When ordered TiSi0.5Ge1.5 (space group C222) (ε_biax = +2% in the (001) plane, all other strains zero) is calculated with MACE-MPA-0 (machine-learned potential), the energy relative to the unstrained cell is 11.19 meV/atom and the mean in-plane stress, positive in tension is 5.404 GPa. When FeCuOS (space group P3m1) (fixed CuFeOSe cell) is calculated with DFT (PBE), the mean distance to the nearest neighbour is 2.134 Å and the mean distance from the S site to its 4 nearest neighbours is 2.275 Å.